DFT results

rhombohedral Ru2RhNi2Ga5 (space group No. 166), uniaxially strained by +1% along [0001] by GGA-PBEsol => R at 589 nm 47.74 %, RI at 589 nm 2.889, optical constant k at λ = 589 nm 2.644, RI at 193 nm 2.467, optical constant k at λ = 193 nm 2.490
cubic Ir3Pb7 (space group No. 229), lattice parameters set to Ir3Sn7 values by r²SCAN => R at 589 nm 50.67 %, RI at 589 nm 4.219, optical constant k at λ = 589 nm 2.640, RI at 193 nm 1.250, optical constant k at λ = 193 nm 2.619
PdNi3Ge2 (space group P4mm) by GGA-PBEsol => R at 589 nm 54.49 %, RI at 589 nm 3.041, optical constant k at λ = 589 nm 3.225, RI at 193 nm 1.535, optical constant k at λ = 193 nm 1.920
tetragonal TaFeGa5 (space group No. 123) by AM05 => R at 589 nm 52.45 %, RI at 589 nm 3.308, optical constant k at λ = 589 nm 3.045, RI at 193 nm 1.253, optical constant k at λ = 193 nm 3.068
tetragonal SnTiSe4 (space group No. 112), lattice parameters set to SnGeSe4 values by r²SCAN => R at 589 nm 32.95 %, RI at 589 nm 3.511, optical constant k at λ = 589 nm 0.772, RI at 193 nm 1.797, optical constant k at λ = 193 nm 1.364
cubic TiAl3N4 (space group No. 221) by GGA-PBEsol => R at 589 nm 5.999 %, RI at 589 nm 1.643, optical constant k at λ = 589 nm 0.077, RI at 193 nm 2.357, optical constant k at λ = 193 nm 1.024
tetragonal ordered Zr0.5Ti0.5PtPd2 (space group No. 123) by WC => R at 589 nm 63.95 %, RI at 589 nm 5.151, optical constant k at λ = 589 nm 4.396, RI at 193 nm 1.144, optical constant k at λ = 193 nm 1.950
monoclinic Ca3MgZn2N2Sb2 (space group No. 6), lattice parameters set to Ca3MgZn2N2As2 values by GGA-PBEsol => R at 589 nm 39.62 %, RI at 589 nm 4.244, optical constant k at λ = 589 nm 0.785, RI at 193 nm 1.327, optical constant k at λ = 193 nm 2.003
tetragonal MgCuSTe (space group No. 123) by GGA-PBEsol => R at 589 nm 16.99 %, RI at 589 nm 2.001, optical constant k at λ = 589 nm 0.797, RI at 193 nm 2.039, optical constant k at λ = 193 nm 2.041
tetragonal ordered SrCoGe0.5Si0.5 (space group No. 99) by r²SCAN => R at 589 nm 42.15 %, RI at 589 nm 2.000, optical constant k at λ = 589 nm 2.197, RI at 193 nm 1.459, optical constant k at λ = 193 nm 1.344
L12 Pd3Sn (space group Pm-3m) by AK13 => R at 589 nm 67.60 %, RI at 589 nm 2.796, optical constant k at λ = 589 nm 4.484, RI at 193 nm 1.349, optical constant k at λ = 193 nm 1.623
tetragonal Nb5Mo4Co (space group No. 123) by r²SCAN => R at 589 nm 61.25 %, RI at 589 nm 3.024, optical constant k at λ = 589 nm 3.876, RI at 193 nm 0.907, optical constant k at λ = 193 nm 3.095